DFT results

We ran r2SCAN+rVV10 on NiCuAl3 [P2/m] (partner: Al(111)) and found that its interfacial adhesion work W_adh with Al(111) at the r²SCAN+rVV10 level is 2.12 J/m2, its wetting ratio with the aluminum (111) surface calculated using r2SCAN with the rVV10 van der Waals correction is 0.97 and its Al(111) interface energy σ_int from r2SCAN+rVV10 is 0.69 J/m2.
When Ti3InB4 [P-6m2] (partner: Al(111)) is calculated with r2SCAN+rVV10, the interfacial adhesion work W_adh with Al(111) at the r²SCAN+rVV10 level is 3.87 J/m2 and the wetting ratio with the aluminum (111) surface calculated using r2SCAN with the rVV10 van der Waals correction is 1.77.
We ran r2SCAN+rVV10 on WNiP [P-62m] (partner: Al(111)) and found that its interfacial adhesion work W_adh with Al(111) at the r²SCAN+rVV10 level is 2.89 J/m2 and its wetting ratio with the aluminum (111) surface calculated using r2SCAN with the rVV10 van der Waals correction is 1.32.
When Th2SnO2 [I4/mmm] (partner: Al(111), face: (0 0 1)) is calculated with r2SCAN+rVV10, the interfacial adhesion work W_adh with Al(111) at the r²SCAN+rVV10 level is 2.66 J/m2 and the wetting ratio with the aluminum (111) surface calculated using r2SCAN with the rVV10 van der Waals correction is 1.22.
We ran r2SCAN+rVV10 on DyScP2 [R-3m] (partner: Al(111)) and found that its interfacial adhesion work W_adh with Al(111) at the r²SCAN+rVV10 level is 1.19 J/m2, its wetting ratio with the aluminum (111) surface calculated using r2SCAN with the rVV10 van der Waals correction is 0.54 and its Al(111) interface energy σ_int from r2SCAN+rVV10 is 0.90 J/m2.